Calculated properties

cubic Sn (Fm-3m), (111) facet, 16.4 Å thick by PBEsol -> density of states within about 0.2 eV of the Fermi energy 0.566 states/eV per atom
rhombohedral ordered In0.6Al0.4As (R3m), (11-20) facet, 4.2 Å thick by r2SCAN+rVV10 -> electron affinity (EA) 3.56 eV